## Zr3TiN (C2/m)
DFT-r2SCAN results
N(E_F): 0.72 per eV per atom

## Ca2Pt2Zn15 (R-3m)
DFT-r2SCAN results
platinum 5d occupation number per atom: 9.4
E_F-referenced center of mass of the occupied Pt 5d partial DOS: -3.28 eV
zinc 3d occupation number per atom: 10
E_F-referenced center of mass of the occupied Zn 3d partial DOS: -7.74 eV

## tetragonal BaSr2MgO (P4/mmm, No. 123)
r²SCAN+rVV10 results
interband contribution to ε_2 at 3 eV: 6.6
interband contribution to ε_2 at 5 eV: 2.4

## BaAgPuSe3 (Cmcm)
r²SCAN+rVV10 shifted to the HSE06 gap results
theoretical excess of the optical onset over the energy gap: 0.42 eV
direct absorption onset at α = 10 μm⁻¹: 2.24 eV
α at 589 nm (direct transitions only): 5.8 per μm
η_max of an ideal 0.5 μm thick solar cell (direct transitions only): 19.0 %

## orthorhombic CaPtCuAl5 (Imm2, No. 44)
DFT-r2SCAN results
d_NN(Cu–Al): 2.36 angstrom
d_NN(Pt–Al): 2.42 angstrom
d_NN(Ca–Cu): 3.13 angstrom

## orthorhombic ordered HgI1.5Cl0.5 (Pmm2, No. 25)
r²SCAN+rVV10 results
distance to the convex hull: 26 meV atom⁻¹
cohesive energy: 1.63 eV per atom
ρ: 6.15 g cm⁻³
SOC-corrected formation energy: -0.433 eV per atom

## Zn2SnSiN4 (Pmn21)
r²SCAN shifted to the HSE06 gap results
RI (long-wavelength limit): 2.26
optical dielectric constant: 5.10
n(589 nm): 2.35
long-wavelength birefringence: 0.043
birefringence (λ = 589 nm): 0.052
direct absorption onset at α = 1 μm⁻¹: 2.72 eV

## orthorhombic Na2PdS2 (Cmc21, No. 36)
DFT-r2SCAN results
∂E_g/∂p: 10.9 meV/GPa
theoretical band-gap deformation potential dE_g/d ln V: -0.45 eV
theoretical derivative of the smallest direct gap with respect to ln V: -0.70 eV
B: 41.5 GPa

## NbNi2Zn (P4/mmm)
DFT-r2SCAN results
N(E_F): 0.56 per eV per atom

## trigonal Rb2ReF6 (P-3m1, No. 164)
DFT-r2SCAN results
m_e* (DOS): 21 m0
CB effective density of states at room temperature: 2.4e+21 per cm³
gap to the next-higher conduction band in the same spin channel: 0.00 eV
hole effective mass: 31 m0
hole density-of-states effective mass: 26 m0
300 K effective density of valence-band states N_V: 3.3e+21 per cm³

## C15 ScFe2
DFT-r2SCAN results
interband contribution to ε_2 at 3 eV: 13
interband contribution to ε_2 at 5 eV: 9.7

## Sr2Pt4InAl3 (P-4m2)
DFT-r2SCAN results
L*: 86
a*: -2
color parameter b*: 9
C* (CIELAB color): 9

## monoclinic Ti6TaMo2 (C2/m, No. 12)
DFT-r2SCAN results
total DOS at the Fermi energy calculated with SOC: 1.15 per eV per atom

## ScPtGaGe (Amm2)
DFT-r2SCAN results
average Bader volume of Sc: 11.4 Å^3
average Bader volume of Pt: 23.2 Å^3
average Bader volume of Ga: 15.1 Å^3
average Bader volume of Ge: 18.0 Å^3

## tetragonal U2CuSb4 (P-4m2, No. 115)
DFT-r2SCAN results
V_zz at the Cu nucleus: 0.11 ×10²¹ V/m²
asymmetry parameter of the electric field gradient at Cu: 0.00
abs(C_Q) for Cu: 0.574 MHz
highest-frequency Cu NQR line: 0.287 MHz

## trigonal LiAcPt2Si2 (P-3m1, No. 164)
DFT-r2SCAN results
heat of formation: -1.00 eV per atom